orthorhombic Ta2CuAl in #47 by GGA-PBEsol (remark: without LO-TO splitting) → highest optical phonon frequency at Γ 354 cm^-1
NaCrSe2 in R-3m, Pt substituting for Cr, 14.3% Pt by RPBE → cell spin magnetic moment 19 μB, maximum spin magnetic moment on a single atom 3.378 μB
trigonal HfZr2CN2 in #156, neutral antisite Hf on the Zr sublattice (Hf_Zr) (next to 3 C and 3 N), calculated in a cell of 24 atoms by GGA-PBEsol → mean density of states in a window of roughly ±0.4 eV centred on EF 0.292 states/eV per atom
rhombohedral TlYS2 in #166, (11-20) facet, film 4.0 angstroms in thickness by GGA-PBEsol → calculated minimum direct energy gap 2.433 eV
zinc-blende hafnium carbide in #216, neutral interstitial C (C_i), in the carbon-rich limit, using a cell of 32 atoms by SevenNet-l3i5 (machine-learned potential) → E_f 0.94 eV
orthorhombic Nb2WMoS8 in #25 by r²SCAN+D3(BJ) → unit-cell parameter a 3.257 Å, length of lattice vector b 12.18 Å, c 5.650 Å
L10 CoNi in #123, (110) facet, film 8.6 angstroms in thickness by GGA-PBEsol → WF 4.88 eV
Mn3Ge in P63/mmc by GGA-PBEsol → V/N 11.5 Å3/atom
M-yttrium niobate, neutral vacant Y site (Va_Y), supercell size: 24 atoms, reference: pure elements by MACE-MPA-0+D3(BJ) (machine-learned potential) → E_f 14.72 eV
triclinic MnBi2Se4 in #2, Bi-site Sb (Sb_Bi) (7-fold site), 1/8 substitution by GGA-PBEsol (remark: not the ground state) → cell spin magnetic moment 20 μB, maximum spin magnetic moment on a single atom 4.136 μB
Ti2CrN3 in Immm, (010) surface, 8.3 Å film by PET-OMat-S (machine-learned potential) → specific surface energy 0.85 J/m^2
Ga5AlP3As3 in Pm by SCAN (remark: doubtful: it includes the strain energy of another functional's geometry) → formation energy per atom -0.45 eV/atom
HfTe2 in P-3m1 by MACE-MPA-0 (machine-learned potential) (remark: doubtful: it includes the strain energy of another functional's geometry) → formation energy per atom -0.83 eV/atom
tetragonal FeCo3Ni3Ge in #99, Fe-site Cr (Cr_Fe), 1/4 substitution by GGA-PBEsol (remark: doubtful) → unit-cell parameter a 3.504 Å, c 6.977 Å, mean dopant–neighbour distance over the 12 closest atoms 2.444 Å, per-atom volume change ΔV/V0 -0.300 %
tetragonal KNaIn2Te4 in #97 by GGA-PBEsol → V/N 31.7 Å3/atom
tetragonal SnGeO4 in #113, (001) facet, film 18.3 angstroms in thickness by RPBE+D3 (remark: doubtful: it includes the strain energy of another functional's geometry) → specific surface energy 2.14 J/m^2